Simulation summary

Compound & Space group & Functional & Absorption of a small sphere in water (400 to 700 nm) [μm²/μm³] & Absorption of a small sphere in water (700 to 1350 nm) [μm²/μm³] \\
\hline
ScCu$_6$O$_8$Cl & Fm-3m & DFT (r2SCAN) & 17 & 7.7 \\
HoAu & Pm-3m & DFT (r2SCAN) & 32 & 4.4 \\
Ag2AuZn7 & Cm & DFT (r2SCAN) & 12 & 2.6 \\
Cu$_3$La$_2$Ge$_5$ & Ibam & DFT (r2SCAN) & 14 & 4.3 \\
In$_9$Co$_2$K & P6/mmm & DFT (r2SCAN) & 11 & 3.0 \\
Au$_6$AgY$_2$ & C2/m & DFT (r2SCAN) & 23 & 6.4 \\
Mn$_{23}$C$_6$ & Fm-3m & DFT (r2SCAN) & 11 & 3.7 \\
ZrAuZn3 & P21/m & DFT (r2SCAN) & 15 & 5.0 \\
Zn$_3$NiCa$_2$Ge$_4$ & P-4m2 & DFT (r2SCAN) & 17 & 5.5 \\
CuMgLaSi$_2$ & I-4m2 & DFT (r2SCAN) & 12 & 5.8 \\
La2PdAgZn4 & Amm2 & DFT (r2SCAN) & 19 & 5.5 \\
GaNaGeTe$_3$ & Cmcm & r2SCAN+rVV10 & 6.2 & 0.87 \\
Ga$_3$Cu$_2$Sr$_2$ & C2/m & DFT (r2SCAN) & 19 & 5.9 \\
Pt$_6$RhZr & P4/mmm & DFT (r2SCAN) & 10 & 4.2 \\
ordered ScHf$_{0.5}$Ti$_{1.5}$N$_3$ & C2/m & DFT (r2SCAN) & 38 & 4.9 \\
Ti2RhSn & P4/mmm & DFT (r2SCAN) & 17 & 5.3 \\
Ir$_4$YSi$_2$ & P4$_2$/mnm & DFT (r2SCAN) & 11 & 4.4 \\
Pt$_3$RhLa$_2$As$_4$ & P-4m2 & DFT (r2SCAN) & 16 & 7.1 \\
Au$_6$CaSb$_2$ & C2/m & DFT (r2SCAN) & 16 & 4.6 \\
Zn$_2$Co$_6$CN & P4/mmm & DFT (r2SCAN) & 19 & 5.0 \\
AlRh$_3$Mg$_2$ & Cmmm & DFT (r2SCAN) & 22 & 7.0 \\
Mg$_2$BaGe$_2$ & P4/nmm & DFT (r2SCAN) & 10 & 11 \\
ordered Hf$_{0.5}$Ti$_{0.5}$Cu$_2$Al & P4/mmm & DFT (r2SCAN) & 16 & 6.5 \\
Ba3In3Ga8 & Immm & DFT (r2SCAN) & 13 & 4.3 \\
AlAu$_6$Cu & Cmmm & DFT (r2SCAN) & 26 & 2.1 \\
AuMg$_5$ & P-62m & DFT (r2SCAN) & 6.8 & 2.2 \\
IrMg$_2$ & I4/mmm & DFT (r2SCAN) & 21 & 5.5 \\
Ni$_3$Co$_5$ & I-4m2 & DFT (r2SCAN) & 13 & 3.6 \\
PtMnSc$_2$C & P4/mmm & DFT (r2SCAN) & 19 & 7.8 \\
Zr$_2$YP$_3$ & Immm & DFT (r2SCAN) & 14 & 13 \\
NbTe$_3$ & P2$_1$/m & r2SCAN+rVV10 & 8.9 & 5.9 \\
Ir7Zn & Fm-3m & DFT (r2SCAN) & 9.2 & 1.9 \\